Computed values

* alpha-mercury(II) sulfide, (10-10)-plane biaxial strain: -2.25%, cell clamped out of plane: PET-MAD-S 1.6+D3(BJ) (machine-learned potential) ΔE vs. the undeformed cell 5.834 meV/atom, mean in-plane normal stress in the tension-positive convention -1.909 GPa
* Sn3SiO8 in R-3, (10-10)-plane biaxial strain: +3%, cell clamped out of plane: GGA-PBE (remark: doubtful) ΔE vs. the undeformed cell 25.69 meV/atom
* CsCl-type MnZn, -1.2% biaxial strain parallel to (001): PET-OMat-S (machine-learned potential) ΔE vs. the undeformed cell -0.051 meV/atom, mean in-plane normal stress in the tension-positive convention 0.184 GPa
* tetragonal perovskite lead(II) titanate, (001)-plane biaxial strain: -3.6%, cell clamped out of plane: GGA-PBE (remark: doubtful: it relaxed to a cell whose proportions differ from the given one's by over 8%) ΔE vs. the undeformed cell 32.41 meV/atom, mean in-plane normal stress in the tension-positive convention -11.18 GPa
* TiSiC2 in P3m1, -2% uniaxial strain along [0001]: GGA-PBE ΔE vs. the undeformed cell 4.444 meV/atom, axial stress under uniaxial loading (tensile positive) -5.936 GPa
* Al7P3As2Sb2 in R3m, -1.5% biaxial strain parallel to (0001): SevenNet-0 (machine-learned potential) ΔE vs. the undeformed cell 4.294 meV/atom, mean in-plane normal stress in the tension-positive convention -1.926 GPa
* CoPtNi2Si4 (cobalt platinum nickel silicide) in P21/m, -0.8% biaxial strain parallel to (001): SevenNet-0 (machine-learned potential) ΔE vs. the undeformed cell 0.957 meV/atom, mean in-plane normal stress in the tension-positive convention -1.500 GPa
* Nb2W3C2N3 in P-6m2, (0001)-plane biaxial strain: +2%, cell clamped out of plane: r²SCAN (remark: doubtful) ΔE vs. the undeformed cell 21.92 meV/atom
* high tridymite (silicon(IV) oxide), ε_[1-100] = -2%, uniaxial: LDA ΔE vs. the undeformed cell 3.078 meV/atom, axial stress under uniaxial loading (tensile positive) -2.862 GPa
* Li2NbBiO6 (lithium niobium bismuth oxide) in R-3, -3% biaxial strain parallel to (11-20): r2SCAN+rVV10 ΔE vs. the undeformed cell 18.78 meV/atom, mean in-plane normal stress in the tension-positive convention -9.375 GPa
* ZrMoN2 (zirconium molybdenum nitride) in C2/m, +1.6% biaxial strain parallel to (001): GGA-PBEsol ΔE vs. the undeformed cell 6.606 meV/atom, mean in-plane normal stress in the tension-positive convention 6.371 GPa
* MoSeTe in P-6m2, +0.75% biaxial strain parallel to (0001): LDA ΔE vs. the undeformed cell 1.520 meV/atom, mean in-plane normal stress in the tension-positive convention 1.442 GPa
* TiTaAl6 intermetallic in Cmmm, (001)-plane biaxial strain: -3%, cell clamped out of plane: PET-MAD-S 1.6 (machine-learned potential) ΔE vs. the undeformed cell 28.17 meV/atom, mean in-plane normal stress in the tension-positive convention -10.58 GPa
* magnesium metasilicate (MgSiO3) in R32, ε_[1-100] = -1.2%, uniaxial: rigid-ion Morse (force field) ΔE vs. the undeformed cell 1.014 meV/atom, axial stress under uniaxial loading (tensile positive) -3.002 GPa
* barium ditelluride (BaTe2) in I4/mcm, +2% biaxial strain parallel to (001): PET-OMAD-S (machine-learned potential) ΔE vs. the undeformed cell 5.224 meV/atom, mean in-plane normal stress in the tension-positive convention 1.119 GPa
* 4H-BaRuO3 in P63/mmc, +1% biaxial strain in the (0001) plane: CHGNet 0.3.0 (machine-learned potential) ΔE vs. the undeformed cell 1.166 meV/atom, mean in-plane normal stress in the tension-positive convention 1.124 GPa